DFT results

With transition-state theory on RPBE//r2SCAN+rVV10, we obtain for the reaction O-SiMe2(NMe2)* + H → O-SiMe(NMe2)(CH2)* + H2 (hydrogen abstraction by a radical; following O-H* + SiMe2(NMe2)2 → O-SiMe2(NMe2)* + HNMe2; the grafted Si is bonded to one O of the surface) on silanol-terminated SiO2(101) in the α-cristobalite structure, αOH = 4.9 OH/nm² (single silanols only) (1.63 nm² cell) (remark: not checked against measurements) a log10 of the rate of crossing the barrier in s⁻¹ (from the gas at 1 Torr, per free site, 100 °C) of 2.3, a log10 of the rate of crossing the barrier in s⁻¹ (from the gas at 1 Torr, per free site, 200 °C) of 3.0, a log10 of the rate of crossing the barrier in s⁻¹ (from the gas at 1 Torr, per free site, 300 °C) of 3.4 and a log10 of the rate of crossing the barrier in s⁻¹ (from the gas at 1 Torr, per free site, 400 °C) of 3.7.
With transition-state theory on RPBE//r2SCAN+rVV10, we obtain for the etch step (*Si)3Si• + CH2F2(g) → (*Si)3SiF + CH2F(g) (the dangling bond taking F from CH2F2) on slab of Si(111) whose top-layer atoms are each capped with one H (1.15 nm² cell) (remark: r2SCAN+rVV10 missed its lab check on barriers; semilocal DFT tends to lower or remove radicals' barriers) a log10 of the rate of crossing the barrier in s⁻¹ (from the gas at 1 Torr, per free site, 25 °C) of -13.1, a log10 of the rate of crossing the barrier in s⁻¹ (from the gas at 1 Torr, per free site, 250 °C) of -6.0 and a log10 of the rate of crossing the barrier in s⁻¹ (from the gas at 1 Torr, per free site, 600 °C) of -2.0.
Calculations on the reaction H2O(g) → OH* + H* (dissociative adsorption) at neighbouring atoms of two dimers in one row (bare Ge and bare Ge) on clean Ge(001)-2×1 (2.56 nm² cell) with transition-state theory on r2SCAN+rVV10 (remark: this method missed its lab check on barriers) yield a log10 of the rate of crossing the barrier in s⁻¹ (from the gas at 1 Torr, per free site, 300 °C) of 1.4, a log10 of the rate of crossing the barrier in s⁻¹ (from the gas at 1 Torr, per free site, 400 °C) of 1.5, a log10 of the rate of crossing the barrier in s⁻¹ (from the gas at 1 Torr, per free site, 500 °C) of 1.6, a log10 of the rate constant of crossing the barrier in s⁻¹ (from the adsorbed state, 300 °C) of 6.3, a log10 of the rate constant of crossing the barrier in s⁻¹ (from the adsorbed state, 400 °C) of 7.1 and a log10 of the rate constant of crossing the barrier in s⁻¹ (from the adsorbed state, 500 °C) of 7.7.
With transition-state theory on r2SCAN+rVV10, we obtain for the reaction GeH4(g) → GeH3* + H* (dissociative adsorption) at the two atoms of one dimer (bare Si and bare Si) on clean Si0.5Ge0.5(001)-(2×1) with ain-plane = a_Si (ε = −2.0%) (2.36 nm² cell) (remark: this method missed its lab check on barriers; one random arrangement of the alloy) a log10 of the rate of crossing the barrier in s⁻¹ (from the gas at 1 Torr, per free site, 400 °C) of 2.6, a log10 of the rate of crossing the barrier in s⁻¹ (from the gas at 1 Torr, per free site, 600 °C) of 2.7, a log10 of the rate of crossing the barrier in s⁻¹ (from the gas at 1 Torr, per free site, 800 °C) of 2.8, a log10 of the rate of crossing the barrier in s⁻¹ (from the gas at 1 Torr, per free site, 1000 °C) of 3.0, a log10 of the rate constant of crossing the barrier in s⁻¹ (from the adsorbed state, 400 °C) of 8.6 and a log10 of the rate constant of crossing the barrier in s⁻¹ (from the adsorbed state, 600 °C) of 9.5.
Calculations on the etch step (*N)SiF3 + H2O(g) → *NH + SiF3(OH)(g) (H2O breaking the last Si-N back bond; once the site has reacted with 2 HF) on β-Si3N4(0001) surface with 6.0 OH groups and 6.0 NH groups per nm² (1.50 nm² cell) with transition-state theory on HSE06-D3(BJ)//r2SCAN+rVV10 with a ωB97M-V cluster correction (remark: r2SCAN+rVV10 missed its lab check on barriers; the surface is metastable, as it has a lower form) yield a log10 of the rate of crossing the barrier in s⁻¹ (from the gas at 1 Torr, per free site, 25 °C) of -16.3, a log10 of the rate of crossing the barrier in s⁻¹ (from the gas at 1 Torr, per free site, 250 °C) of -8.7, a log10 of the rate of crossing the barrier in s⁻¹ (from the gas at 1 Torr, per free site, 600 °C) of -4.5, a log10 of the rate constant of crossing the barrier in s⁻¹ (from the adsorbed state, 25 °C) of -14.2, a log10 of the rate constant of crossing the barrier in s⁻¹ (from the adsorbed state, 250 °C) of -3.1 and a log10 of the rate constant of crossing the barrier in s⁻¹ (from the adsorbed state, 600 °C) of 2.8.